Calculated properties

CoAl4 [Cmmm], (021) surface, no spin / r²SCAN / surface energy per unit area 1.4 J/m2